Simulation summary

BaAl2PbO6 (space group R32), at 6 GPa by DFT-PBE => change in volume -3.782 %
MgGeO3 (space group P4mm), at 0.5 GPa by PBE+D3(BJ) => change in volume -0.473 %
hexagonal Sc2InGaO6 (space group No. 187), at 6 GPa by DFT-PBEsol => change in volume -3.093 %
hexagonal AuCuV2Se4 (space group No. 187), at 5 GPa by DFT-PBE => change in volume -6.496 %
trigonal Sn3C2Ge (space group No. 156), at 8 GPa by DFT-PBEsol => change in volume -8.245 %
BaSrZr2S6 (space group P-6m2), at 4 GPa by DFT-PBE => change in volume -7.613 %
hexagonal NiSe (space group No. 194), at 7.5 GPa by DFT (r2SCAN) => change in volume -5.167 %
tetragonal Ba3ZrTi2O9 (space group No. 99), at 15 GPa by DFT-PBEsol => change in volume -7.283 %